Simulation summary

RuNi3Si4 in R3, neutral Si vacancy (next to 6 Ni, 1 Ru and 6 Si), 32-atom cell, from the pure elements by HSE06 (remark: doubtful: it includes the strain energy of another functional's geometry) -> E_form 0.40 eV
strontium scandium zirconium oxide (Sr2ScZrO6) in P2_1/c, No. 14, neutral strontium-on-scandium antisite defect, 40-atom host supercell, chemical potentials taken from the elemental phases by r2SCAN -> E_form 6.40 eV
yttrium zirconium phosphide (YZrP2) in R-3m, No. 166, neutral interstitial zirconium, 28-atom host supercell, chemical potentials taken from the elemental phases by MACE-MPA-0 (machine-learned potential) -> E_form 4.75 eV
zinc bismuth manganese oxide (ZnBi2MnO6) in R3, No. 146, neutral bismuth vacancy (site 2 of 2), 30-atom host supercell, chemical potentials taken from the elemental phases by PBEsol -> E_form 4.66 eV
Sc8CS4 in R-3m, No. 166, neutral argon interstitial defect, 26-atom host supercell, chemical potentials taken from the elemental phases by r2SCAN -> E_form 4.09 eV
intermetallic Ta2V3W in R-3m, No. 166, neutral tantalum-on-tungsten antisite defect, 24-atom host supercell, chemical potentials taken from the elemental phases by mBEEF (remark: doubtful: it includes the strain energy of another functional's geometry) -> E_form 0.59 eV
Cu2PtC6N8H6 in P-3m1, No. 164, neutral hydrogen vacancy, 69-atom host supercell, chemical potentials taken from the elemental phases by HSE06+D3(BJ) (remark: doubtful: it includes the strain energy of another functional's geometry) -> E_form 2.14 eV
Cd2Hg2S3Te in Pm, No. 6, neutral mercury-on-tellurium antisite defect, 32-atom host supercell, chemical potentials taken from the elemental phases by LDA -> E_form 1.56 eV